Simulation summary

Calculations on near-interface O vacancy in HfO2/Si(001) (2.7 Å into the amorphous HfO2 from interface 1, the upper (001) face of Si against HfO2, total charge +2, reaction: H in the O vacancy + H on a nearby anion → the vacancy + H2) with r²SCAN (remark: one path at one site in one model; only H's modes are counted; not checked against measurements) yield a ZPE correction to the forward barrier (H) of -0.079 eV, a ΔZPE of the forward barrier for D of -0.056 eV, a change in reverse barrier height due to zero-point energy, H case of -0.004 eV, a zero-point shift of the backward barrier, ²H of -0.003 eV, a zero-point energy contribution to ΔE of reaction, with hydrogen of -0.075 eV and a reaction ZPE change, products minus reactants, with D of -0.053 eV.